Formula, Space group, measured, Theory, Formation energy per atom [eV per atom]
TaReO₆ (tantalum rhenium oxide), P2₁, -, r2SCAN meta-GGA, -2.3
BaCd₄Al₁₂S₂₁ (barium cadmium aluminum sulfide), Fmm2, -, r2SCAN meta-GGA, -1.2
Mg16Hf15RuN32, P-4m2, -, r²SCANh, -1.6
AlTi₄Ge₂AsO₁₆, Pmma, -, r²SCAN+rVV10, -2.7
KBiTe₂ (potassium bismuth telluride), C2/c, -, r2SCAN meta-GGA, -0.7
KZr₁₀O₂N₉, R-3m, -, r2SCAN meta-GGA, -2.1
Bi5Ir3Mo12O48, R3, -, r2SCAN meta-GGA, -1.8
Ac4Ga2AsN5, C2/c, -, r²SCAN+rVV10, -1.1
Y₃Pd₂₀Ge₆ (yttrium palladium germanide), Fm-3m, -, r2SCAN meta-GGA, -0.7
FeSbO4, I41md, -, r²SCAN+U, -1.7
Ti₄Ni₅Sb₅ (titanium nickel antimonide), I-4, -, r2SCAN meta-GGA, -0.6
WO3, Pna21, "WO3 (yellow, P21/c): formation enthalpy -840 kJ/mol (298 K)", r²SCAN+U, -2.2
AlZr₂Te₂ (aluminum zirconium telluride), I4/mmm, -, r²SCAN+rVV10, -0.7
ordered Sn₀.₅Ge₀.₅Se₀.₅S₀.₅, Pmc2₁, -, optB86b-vdW, -0.4
Cs₂SrMgF₆ (cesium strontium magnesium fluoride), Pm-3m, -, r²SCAN+rVV10, -3.6
Ba₃FeMo₂O₁₂ (barium iron molybdenum oxide), C2/c, -, r2SCAN meta-GGA, -2.5